Calculated properties

LDA predicts that trigonal zirconium ditelluride in P-3m1 (biaxially strained by +1.5% in the (0001) plane) has an atomic volume of 28.3 Å³/atom.